Compound, Symmetry, Method, Result
RbBiO2, Pbcn, r2SCAN+rVV10, volume per atom 20 Å³ per atom
AgAl(AsO4)F, Pnna, HSE06, computed smallest direct gap 4.00 eV
Sc15Os5C19, Cm, r2SCAN+rVV10, density 6.74 g cm⁻³; decomposition energy ΔE_d (compound minus competing phases) 34 meV/atom; cohesive energy (E_coh) 7.02 eV per atom; electronic DOS g(E_F) 0.31 per eV per atom
Ta2W3Si10, C2/m, r2SCAN, shear modulus G 172 GPa; elastic modulus 408 GPa